Computed values

formula & space group & case & method & remark & result \\
\hline
thallium zirconium bromide (Tl$_{2}$ZrBr$_{6}$) & R$\bar{3}$, #148 & two-dimensional structure, 1-layer & LDA & doubtful: it includes the strain energy of another functional's geometry & E$_{f}$ -1.4 eV per atom \\
intermetallic Sc$_{4}$TiIr$_{5}$(101) surface & P4/mmm, #123 & slab thickness = 12.2 Å & LDA & - & calculated electronic band gap 0.0 eV \\
platinum aluminum germanide (PtAl$_{4}$Ge) & P4/mmm, #123 & (101) facet, slab thickness = 13.8 Å & HSE06 & - & electronic DOS in a window of about ±0.2 eV centered on the Fermi energy 0.133 states/eV per atom \\
ZrTiB4 & P6/mmm & (11-20) surface, 7.7 Å film & r²SCAN+D3(BJ) & - & specific surface energy 4.2 J/m^2 \\
TiHf2NbC4 & R3m & - & BEEF-vdW & doubtful: it includes the strain energy of another functional's geometry & E$_{f}$ -0.9 eV per atom \\
V8Ga4B3C & R3m & - & PBEsol & - & volume per atom 12 Å³/atom \\
intermetallic CaMgAu$_{2}$ & - & thin (10$\bar{1}$0)-oriented layer, ≈9-Å-thick layer with the outermost Au substituted by Zn, indices in the ordered crystal's lattice basis & PBEsol & - & mean nearest-neighbour distance 2.783 Å; z$_{max}$ − z$_{min}$ of the atomic positions 7.920 Å; distance from a substituted site to the nearest host atom in the film 2.728 Å \\
calcium ruthenium iridium silicide (Ca$_{2}$RuIr$_{3}$Si$_{4}$) & P$\bar{4}$m2, #115 & substitutional yttrium impurity at the calcium site, sublattice concentration 1/8 & vdW-DF-C09 & doubtful: it includes the strain energy of another functional's geometry & substitutional energy -0.8 eV \\